K2SCl4Br2(101) surface (I4/m), 11.3 Å thin film by HSE06 -> mean NN distance 2.556 Å, vertical distance between the film's topmost and bottommost nuclei 9.080 Å, min. internuclear distance 2.261 Å
double perovskite TaInBa2O6, barium-site calcium (CaBa), 25% Ca-doped by WC -> calculated largest energy gap near the Fermi level 3.975 eV, calculated gap between the highest occupied and lowest unoccupied levels 3.975 eV